DFT results

r2SCAN+U run on Nb4MnO12 in P1 finished: ⟨V_Bader⟩(Mn) = 6.7 Å3, ⟨V_Bader⟩(Nb) = 9.3 Å3, ⟨V_Bader⟩(O) = 14.0 Å3
DFT-r2SCAN run on La2ScCo9 in R-3m finished: net magnetization = 1.0 μB per atom